With r²SCAN, we obtain for a free-standing 2D crystal of vanadium(III) bromide (VBr3) a magnetic moment of 0.5 μB/atom.
Calculations on Sr2Co2CuO5 in Amm2, orthorhombic with r²SCAN yield a magnetic moment of 0.5 μB/atom.
Calculations on Zn2CrS4 in P1 with BEEF-vdW (remark: not the ground state) yield a magnetic moment of 0.1 μB/atom.
Calculations on FeB-type manganese monoboride in Pnma, orthorhombic (+1.5% uniaxial strain parallel to [010]) with PBEsol+SOC yield a magnetic moment of 0.9 μB/atom. Experiment gives unstrained MnB (Pnma) a saturation moment per atom of 0.96 μB (0 K).